Calculated properties

| crystal | symmetry | system | experiment | theory | remark | result |
|---|---|---|---|---|---|---|
| BN | - | sheet | - | GLLB-SC | - | hole mass (harmonic mean over directions) 0.805 m_e |
| Sn2Hf4C3Ge3 | P3m1 | - | - | DFT-PBEsol | - | density of states within about 0.4 eV of the Fermi level 0.448 states/eV per atom |
| orthorhombic ordered In₁.₅Al₀.₅NSb | Cmm2, #35 | at 3 GPa | - | WC | - | density of states within about 0.2 eV of the Fermi level 0.261 states/eV per atom |
| Sr2TiSnO6 | Fm-3m | +1% biaxial strain in the (001) plane | - | DFT-PBEsol | - | theoretical smallest direct gap 3.073 eV |
| trigonal HfTiSO | P3m1, #156 | on the lattice of HfZrSO | - | DFT (LDA) | - | theoretical band gap 0.0 eV |
| rock-salt RbI | - | at 3 GPa | RbI (rocksalt, Fm-3m) at ambient pressure: band gap = 6.1 eV | rSCAN | - | theoretical smallest direct gap 4.814 eV |
| fcc Ir | Fm-3m | - | - | DFT (r2SCAN) | - | density of states within about 0.2 eV of the Fermi level 0.904 states/eV per atom; mean Fermi velocity 7.982 10⁵ m/s |
| trigonal Cd₂Bi₂Te₅ | P3̄m1, #164 | - | - | DFT (LDA) | - | volume 31 Å³/atom |
| tetragonal BaSnO₂S | P4/mmm, #123 | - | - | DFT-PBE | - | volume 18 Å³/atom |
| Li2TaVO6 | R-3 | - | - | DFT-PBE | - | energy of formation -2.4 eV/atom |
| rhombohedral Ag₃SBr | R3, #146 | - | - | DFT (LDA) | without LO-TO splitting | top optical phonon 280 cm-1 |
| rhombohedral Lu₂AsBi | R3̄m, #166 | - | - | MACE-MPA-0 (machine-learned potential) | - | elastic constant C44 52.08 GPa; Poisson's ratio (Hill average) 0.264; longitudinal speed of sound in a polycrystal 3.380 km/s; transverse speed of sound in a polycrystal 1.914 km/s; elastic Debye temperature 213.1 K |